Computed values

Q: What does SevenNet-l3i5 (machine-learned potential) give for a tetragonal TcKRb2O4(1 0 0) slab (I-4) (6.3 Å film)?
A: The surface energy is 0.12 J/m².

Task: estimate the PBEsol result for an orthorhombic Rh2Ta(0 0 1) slab (Cmcm) (7.8 Å film).
Answer: density of states within about 0.2 eV of the Fermi level 0.796 states/eV per atom

Task: estimate the r2SCAN result for Cu on the Pd site (CuPd) in cubic PdCo3N (Pm-3m) (1 in 8).
Answer: density of states within about 0.4 eV of the Fermi level 0.603 states/eV per atom, spin polarisation near the Fermi level -74.05 %, net spin moment of the cell 44 μB and largest spin moment on one atom 1.789 μB

Task: estimate the PBEsol result for triclinic NiLiSO4F (P-1).
Answer: largest spin moment on one atom 1.611 μB

Task: estimate the HSE06 result for trigonal SnInYBr6 (P312).
Answer: lattice constant a 7.525 Å and lattice constant c 7.155 Å

Task: estimate the PET-MAD-S 1.6+D3(BJ) (machine-learned potential) result for cubic AgScFr2Cl6 (Fm-3m).
Answer: longitudinal speed of sound in a polycrystal 3.318 km/s, transverse speed of sound in a polycrystal 1.850 km/s and elastic Debye temperature 200.9 K

Task: estimate the vdW-DF3-opt2 result for the (100) surface of SrAuCuSi2 (I-4m2) (4.2 Å film).
Answer: work function 3.76 eV

Q: What does HSE06 give for Mg2Ni3O8 (C2/m)?
A: The theoretical band gap is 2.58 eV.

Q: What does PBEsol give for a neutral Tb monovacancy (VTb) in tetragonal CuTbAs2 (P4/nmm) (32-atom cell)?
A: The mean outward shift of the defect site's first shell of neighbours is -0.030 Å and the largest shift of a host atom is 0.046 Å.

Task: estimate the HSE06 result for a neutral Pd antisite on the Sb site (PdSb) (5-fold site) in tetragonal ordered LaPd2Sb1.5As0.5 (P-4m2) (30-atom cell, from the pure elements) (remark: doubtful: it includes the strain energy of another functional's geometry).
Answer: defect formation energy 2.34 eV

Q: What does r2SCAN+D4 give for a tetragonal CuSrSF(1 0 0) slab (P4/nmm) (9.7 Å film)?
A: The ionization potential is 3.73 eV.

Task: estimate the r2SCAN result for triclinic ordered Sr0.5Ca0.5AgO2 (P-1).
Answer: theoretical band gap 0.43 eV

Task: estimate the BLYP result for a tetragonal RbO4I(0 0 1) slab (I41/a) (12.9 Å film) (remark: doubtful: it includes the strain energy of another functional's geometry).
Answer: surface energy 0.07 J/m²

Q: What does r2SCAN give for Ru on the Ti site (RuTi) in L21 AlCu2Ti (1 in 8)?
A: The substitution energy is 1.83 eV.

Q: What does PBEsol give for a hexagonal SnInTi4C2(11-20) slab (P-6m2) (4.7 Å film)?
A: The surface energy is 2.34 J/m².

Q: What does r2SCAN give for Zr substituting for Sc in Sc3PtGa2Al3 (P-62m) (1 in 9)?
A: The lattice constant a is 6.682 Å, the lattice constant c is 4.101 Å, the mean distance from the doped site to its 15 nearest neighbours is 3.135 Å and the change in volume per atom is -0.064 %.

Q: What does PBEsol+DMFT give for a rhombohedral AlCuF6(11-20) slab (R-3) (9.7 Å film)?
A: The largest lasting moment of a d shell in the paramagnet is 1.825 μB and the largest instantaneous moment of a d shell is 1.866 μB.

Task: estimate the WC result for rhombohedral PbSnSr2H12 (R-3).
Answer: density of states within about 0.4 eV of the Fermi level 0.087 states/eV per atom

Q: What does HSEsol give for a neutral Hf monovacancy (VHf) (14-fold site) in trigonal MnHf6As2 (P31m) (27-atom cell)?
A: The density of states within about 0.4 eV of the Fermi level is 0.469 states/eV per atom, the spin polarisation near the Fermi level is 2.80 %, the net spin moment of the cell is 7.846 μB and the largest spin moment on one atom is 3.454 μB.

Task: estimate the r2SCAN+rVV10 result for V substituting for Sn in SnGeSi2O8 (P2) (1 in 4).
Answer: net spin moment of the cell 1 μB and largest spin moment on one atom 0.801 μB

Task: estimate the PBEsol result for hexagonal ZnCuBa2 (P63/mmc).
Answer: energy of formation -0.11 eV per atom

Task: estimate the r2SCAN result for tetragonal W3GeSi5 (I4mm).
Answer: density of states within about 0.2 eV of the Fermi level 0.079 states/eV per atom

Task: estimate the r2SCAN result for an orthorhombic Ga2Zn2Au7(0 1 0) slab (Imm2) (6.2 Å film).
Answer: theoretical band gap 0.00 eV

Task: estimate the PBEsol result for a neutral In antisite on the Al site (InAl) (next to 11 Al and 1 In) in tetragonal Al8In (I4/mmm) (27-atom cell) (remark: doubtful).
Answer: density of states within about 0.4 eV of the Fermi level 0.438 states/eV per atom